Calculated properties

We ran PBE on the neutral Ga(i) defect in ScGa3O6 (P-3m1) (30-atom cell, chemical potentials of the pure elements) and found that its E_form is 3.84 eV.
We ran PET-OMat-S (machine-learned potential) on the neutral Sn(Pt) defect in fluorite-type PtSn2 (Fm-3m) (supercell of 24 atoms, under tin-rich conditions) and found that its E_form is 0.81 eV.
When a neutral Ni interstitial in half-Heusler TiNiSn (F-43m) (24-atom cell, from the pure elements) is calculated with PET-OMat-S (machine-learned potential), the E_form is 0.21 eV.
We ran r2SCAN+D4 on the neutral V(Al) defect in rhombohedral BiAlO3 (R3c) (40-atom cell, chemical potentials of the pure elements) (remark: doubtful: it includes the strain energy of another functional's geometry) and found that its E_form is 11.30 eV.